Simulation summary

DFT-HSE06 predicts that trigonal ZrMgSb₂ (P3̄m1, #164) has a calculated band gap with spin-orbit coupling of 0.00 eV.
r2SCAN+rVV10 gives AgInBi (Immm) a calculated band gap with spin-orbit coupling of 0.00 eV.
DFT-r2SCAN gives tetragonal Zn₂Au₂La (I4/mmm, #139) a calculated band gap with spin-orbit coupling of 0.00 eV.
DFT-HSE06 predicts that orthorhombic In₂AuTe (Pmn2₁, #31) has a calculated band gap with spin-orbit coupling of 0.00 eV.
DFT-r2SCAN gives orthorhombic PtMn₂Sc₃Ge₃ (Amm2, #38) a calculated band gap with spin-orbit coupling of 0.00 eV.
r2SCAN+rVV10 gives cubic BiSr₄Te₃ (Pm3̄m, #221) a calculated band gap with spin-orbit coupling of 0.00 eV.
DFT-HSE06 gives rhombohedral NaRb₄Cs₃Cl₈ (R3̄m, #166) a calculated band gap with spin-orbit coupling of 6.00 eV.
DFT-HSE06 gives ullmannite-type PdSbS a calculated band gap with spin-orbit coupling of 0.00 eV.
DFT-r2SCAN gives orthorhombic AlIrLa (Pnma, #62) a calculated band gap with spin-orbit coupling of 0.00 eV.
r2SCAN+rVV10 gives monoclinic TlLiRbSe₂ (C2/m, #12) a calculated band gap with spin-orbit coupling of 0.00 eV.
DFT-HSE06 gives monoclinic Ti₄Ca₃SrO₁₂ (Pm, #6) a calculated band gap with spin-orbit coupling of 3.86 eV.
DFT-r2SCAN predicts that HfTi2Al5 (I4/mmm) has a calculated band gap with spin-orbit coupling of 0.00 eV.
DFT-r2SCAN predicts that monoclinic Pt₃Ni₄V₂ (C2/m, #12) has a calculated band gap with spin-orbit coupling of 0.00 eV.
DFT-r2SCAN predicts that hexagonal Ir₃LuB₂ (P6/mmm, #191) has a calculated band gap with spin-orbit coupling of 0.00 eV.
DFT-r2SCAN predicts that orthorhombic Pb₃Pt₂PdEu₂La (Amm2, #38) has a calculated band gap with spin-orbit coupling of 0.00 eV.
DFT-r2SCAN predicts that monoclinic Au₈Mg₂Sc (C2/m, #12) has a calculated band gap with spin-orbit coupling of 0.00 eV.
r2SCAN+rVV10 gives tetragonal La₄SrTe₅ (I4/mmm, #139) a calculated band gap with spin-orbit coupling of 0.00 eV.
DFT-r2SCAN gives Sc4IrPt5 (C2/m) a calculated band gap with spin-orbit coupling of 0.00 eV.
r2SCAN+rVV10 predicts that monoclinic La₅Te₇ (C2/m, #12) has a calculated band gap with spin-orbit coupling of 0.00 eV.
DFT-r2SCAN gives monoclinic Ga₄Au₇La₃ (C2/m, #12) a calculated band gap with spin-orbit coupling of 0.00 eV.
DFT-r2SCAN predicts that tetragonal SnRu₂Sc (P4/mmm, #123) has a calculated band gap with spin-orbit coupling of 0.00 eV.
DFT-r2SCAN predicts that monoclinic Ir₂NiFe₄ (C2/c, #15) has a calculated band gap with spin-orbit coupling of 0.00 eV.
r2SCAN+rVV10 predicts that trigonal Am₂KCl₆ (P3̄1m, #162) has a calculated band gap with spin-orbit coupling of 0.00 eV.
DFT-r2SCAN gives tetragonal Nb₄SiSb₂ (I4/mcm, #140) a calculated band gap with spin-orbit coupling of 0.00 eV.